First-principles data

Within PBEsol, MnFe in #65 (+2.4% isotropic strain within the (010) plane) (remark: doubtful) is found to have a density of states within about 0.2 eV of the Fermi energy of 0.959 states/eV per atom, a maximum local spin moment of 1.524 μB, an elastic strain energy of 10.12 meV per atom, a mean biaxial stress (tension positive) of 6.281 GPa and a spin polarisation in the vicinity of the Fermi level of -9.26 %.

Sc2Rh4GaAl in P4/mmm was studied in rev-vdW-DF2, where its density of states within about 0.2 eV of the Fermi energy equals 0.143 states/eV per atom.

V2Ni3 in Cmcm was studied in PBEsol+SOC, where its density of states within about 0.2 eV of the Fermi energy equals 1.083 states/eV per atom, its maximum local spin moment equals 0.505 μB and its largest absolute orbital contribution to an atom's magnetic moment equals 0.011 μB.

Within N12-SX, Au₇Ge in #225 (remark: doubtful) is found to have a density of states within about 0.2 eV of the Fermi energy of 0.296 states/eV per atom.

Within LDA, InGa₂ in #139 (remark: doubtful: the k-mesh, or the interpolation on it, may be too coarse) is found to have a density of states within about 0.2 eV of the Fermi energy of 0.379 states/eV per atom and an average Fermi velocity of 11.48 10⁵ m/s.

Li₄Zn₃ in #139 was studied in LDA, where its density of states within about 0.2 eV of the Fermi energy equals 0.340 states/eV per atom.

Cr₄C₃O in #65 was studied in optPBE-vdW, where its density of states within about 0.2 eV of the Fermi energy equals 0.972 states/eV per atom, its spin polarisation in the vicinity of the Fermi level equals 54.57 % and its maximum local spin moment equals 2.219 μB.

Ta3VAu2 in P1 was studied in PBEsol, where its density of states within about 0.2 eV of the Fermi energy equals 0.725 states/eV per atom.

Within r²SCAN+SOC, Nb₂NiPt in #25 (at a pressure of 2 GPa) is found to have a density of states within about 0.2 eV of the Fermi energy of 0.961 states/eV per atom and an average Fermi velocity of 3.305 10⁵ m/s.

RhNi₂Cu₂Al₅ in #99 (-1% isotropic strain within the (001) plane) was studied in r²SCAN+SOC, where its density of states within about 0.2 eV of the Fermi energy equals 0.319 states/eV per atom and its mean biaxial stress (tension positive) equals -1.895 GPa.

Re₂MoTe₆ in #12 was studied in vdW-DF2, where its density of states within about 0.2 eV of the Fermi energy equals 0.969 states/eV per atom.

Within HSE06, Ba₂Zn₂As₂O in #139 is found to have a density of states within about 0.2 eV of the Fermi energy of 0.134 states/eV per atom.